Calculated properties

At the r²SCAN+rVV10 level, tetragonal SnSrBa (No. 129) shows a total magnetic moment per atom of 0.00 μ_B/atom. At the r²SCAN+rVV10 level, tetragonal Bi2Pt2Li3 (No. 115) shows a total magnetic moment per atom of 0.00 μ_B/atom. At the r²SCAN+rVV10 level, trigonal AgAsSe (No. 164) shows a total magnetic moment per atom of 0.00 μ_B/atom. According to r²SCAN+rVV10, Na3LiF2 (R-3m) has a total magnetic moment per atom of 0.00 μ_B/atom. According to r²SCAN+rVV10, monoclinic VTlOF4 (No. 14) has a total magnetic moment per atom of 0.00 μ_B/atom. According to r2SCAN, cubic SnPtYLi (No. 216) has a total magnetic moment per atom of 0.00 μ_B/atom. At the r2SCAN level, K2LiCaAu (P4/nmm) shows a total magnetic moment per atom of 0.00 μ_B/atom. At the r²SCAN+rVV10 level, hexagonal Ga2La2Br (No. 194) shows a total magnetic moment per atom of 0.00 μ_B/atom. According to r2SCAN, rhombohedral NbYbN2 (No. 166) has a total magnetic moment per atom of 0.00 μ_B/atom. According to r2SCAN, hexagonal GaNaOSe (No. 176) has a total magnetic moment per atom of 0.00 μ_B/atom. At the HSE06 level, orthorhombic PtTlNaSe2 (No. 36) shows a total magnetic moment per atom of 0.00 μ_B/atom. At the r2SCAN level, tetragonal HgCuCsTe2 (No. 119) shows a total magnetic moment per atom of 0.00 μ_B/atom. At the r²SCAN+rVV10 level, orthorhombic HgAgSI (No. 33) shows a total magnetic moment per atom of 0.00 μ_B/atom. According to r2SCAN, tetragonal ZrScN2 (No. 141) has a total magnetic moment per atom of 0.00 μ_B/atom. At the r2SCAN level, rhombohedral K2Ge4O7 (No. 166) shows a total magnetic moment per atom of 0.00 μ_B/atom. According to r2SCAN, Ba(BH4)2 (Fm-3m) has a total magnetic moment per atom of 0.00 μ_B/atom. At the HSE06 level, tetragonal ZnCaO2 (No. 123) shows a total magnetic moment per atom of 0.00 μ_B/atom. At the PBE level, hexagonal ThCeSi4 (No. 191) shows a total magnetic moment per atom of 0.00 μ_B/atom. At the r2SCAN level, tetragonal MoMgBa2N4 (No. 82) shows a total magnetic moment per atom of 0.00 μ_B/atom. According to rev-vdW-DF2, rhombohedral Rb3I2 (No. 166) has a total magnetic moment per atom of 0.00 μ_B/atom. According to r²SCAN+rVV10, Rb4CdSb2 (R-3m) has a total magnetic moment per atom of 0.00 μ_B/atom. At the PBEsol level, tetragonal Sn2Mg4Li (No. 123) shows a total magnetic moment per atom of 0.00 μ_B/atom. At the r2SCAN level, rhombohedral WCs2O4 (No. 160) shows a total magnetic moment per atom of 0.00 μ_B/atom. According to r²SCAN+rVV10, tetragonal YBrF (No. 129) (remark: the magnetic order is undecided) has a total magnetic moment per atom of 0.00 μ_B/atom.